{"compound": "Hg3Zn5S8", "space_group": "P3m1", "method": "DFT-PBE", "ΔHf [eV atom⁻¹]": -0.51}
{"compound": "Au1 Mn2 Ni4 Pd1", "space_group": "Pmmm", "method": "MACE-MPA-0 (machine-learned potential)", "ΔHf [eV atom⁻¹]": -0.08}